DFT results

a shorted capacitor of tetragonal (P4mm) PbZr0.5Ti0.5O3 (001) between Cu(001) electrodes, 16 cation planes thick, ending in (Zr,Ti)O2 below and PbO above, ordered alloy, fcc Cu strained to fit the film, single domain, polarized toward the top interface by PBEsol on r2SCAN+rVV10 geometries (remark: not checked against measurements) => E_z in the film (+z along the out-of-plane polarization) -1.4 MV/cm
a shorted capacitor of polar (Pca21) Hf0.5Zr0.5O2 (001) between CoSi2(110) electrodes, 8 cation planes thick, ordered alloy, fluorite-type CoSi2 strained to fit the film, abrupt single-domain model, polarization counted from cubic fluorite by LDA on r2SCAN+rVV10 geometries (remark: not checked against measurements) => E_z in the film (+z along the out-of-plane polarization) 2.4 MV/cm
a shorted capacitor of polar (Pca21) Hf0.5Zr0.5O2 (001) between Ta-ended TaN(111) electrodes, 8 cation planes thick, ordered alloy, rock-salt TaN strained to fit the film, abrupt single-domain model, polarization counted from cubic fluorite, with 1/2 O added for each outermost cation at its top interface, polarized toward the top interface by RPBE on r2SCAN+rVV10 geometries (remark: not checked against measurements; an electrode reconstructed) => E_z in the film (+z along the out-of-plane polarization) 0.5 MV/cm
short-circuited RuAl(110)/Hf0.5Zr0.5O2(001)/RuAl(110) capacitor with a ferroelectric Pca2_1 film, 8 cation planes thick, ordered alloy, CsCl-type RuAl strained to fit the film, abrupt single-domain model, polarization counted from cubic fluorite, with 1/2 O removed for each outermost cation at its top interface, polarized toward the top interface by RPBE on r2SCAN+rVV10 geometries (remark: not checked against measurements) => E_z in the film (+z along the out-of-plane polarization) -0.1 MV/cm
polar Pca2_1 Hf0.5Zr0.5O2(001) slab between the Ti faces of two TiN(111) electrodes shorted together, 8 cation planes thick, ordered alloy, rock-salt TiN strained to the film, abrupt single-domain model, polarization relative to cubic fluorite, Al in place of the metal of the electrode's first plane at the top interface, polarized away from the top interface by LDA on r2SCAN+rVV10 geometries (remark: not checked against measurements; the film became distorted at an interface) => E_z in the film (+z along the out-of-plane polarization) -1.8 MV/cm
a shorted capacitor of tetragonal (P4mm) KNbO3 (001) between NbO2-ended SrNbO3(001) electrodes, 17 cation planes thick, ending in KO, cubic perovskite SrNbO3 strained to fit the film, started as one domain, polarity named as it started by LDA on r2SCAN+rVV10 geometries (remark: not checked against measurements; the film split into two opposed domains, so its polarization and field are only means; sensitive to the k-mesh; carriers spilled into the film in r2SCAN+rVV10, so barriers and fields reflect a pinned band edge, not the interface; rough, as the potential in the film isn't linear) => E_z in the film (+z along the out-of-plane polarization) 0.0 MV/cm
a shorted capacitor of tetragonal (P4mm) BaTiO3 (001) between Co-ended CoAl(001) electrodes, 17 cation planes thick, ending in TiO2, CsCl-type CoAl strained to fit the film, abrupt single-domain model by PBEsol in Quantum ESPRESSO on r2SCAN+rVV10 geometries (remark: not checked against measurements; carriers spilled into the film in r2SCAN+rVV10, so barriers and fields reflect a pinned band edge, not the interface) => E_z in the film (+z along the out-of-plane polarization) -1.9 MV/cm
polar Pca2_1 HfO2(001) slab between the Ti faces of two TiN(111) electrodes shorted together, 8 cation planes thick, rock-salt TiN strained to fit the film, abrupt single-domain model, polarization counted from cubic fluorite, with 1/2 O added and 1/2 H added for each outermost cation at its top interface, polarized away from the top interface by LDA on r2SCAN+rVV10 geometries (remark: not checked against measurements) => E_z in the film (+z along the out-of-plane polarization) 0.8 MV/cm
shorted FeCAP made of (001)-oriented Pca21 Hf0.5Zr0.5O2 and Ag(111) electrodes, 8 cation layers thick, ordered alloy, fcc Ag strained to match the film, abrupt interfaces, single domain, polarization relative to cubic fluorite by TASK on r2SCAN+rVV10 geometries (remark: not checked against measurements) => E_z in the film (+z along the out-of-plane polarization) 3.6 MV/cm
shorted FeCAP made of (001)-oriented Pca21 ZrO2 and W(110) electrodes, 8 cation planes thick, bcc W strained to fit the film, abrupt single-domain model, polarization counted from cubic fluorite, with 1/2 H added for each outermost cation at its top interface, polarized away from the top interface by PBEsol on r2SCAN+rVV10 geometries (remark: not checked against measurements) => E_z in the film (+z along the out-of-plane polarization) 1.9 MV/cm
shorted thin-film capacitor of wurtzite-structured Al0.75Y0.25N(0001) with N-terminated ZrN(111) as top and bottom electrodes, 8-cation-layer film, minority cations ordered in zigzag chains, rocksalt ZrN electrodes strained to the film lattice, monodomain by RPBE on r2SCAN+rVV10 geometries (remark: not checked against measurements; an electrode reconstructed; an interface reacted) => E_z in the film (+z along the out-of-plane polarization) -4.2 MV/cm
capacitor stack at 0 V (film: wurtzite Al0.86Sc0.14N (0001), both electrodes: N-terminated MoN (0001)), monodomain layer 8 cation planes thick, lower-fraction cation ordered into zigzag chains, abrupt junctions, MoN (NiAs prototype) strained to be commensurate with the layer by PBEsol on r2SCAN+rVV10 geometries (remark: not checked against measurements; an electrode reconstructed; sensitive to spin) => E_z in the film (+z along the out-of-plane polarization) 3.9 MV/cm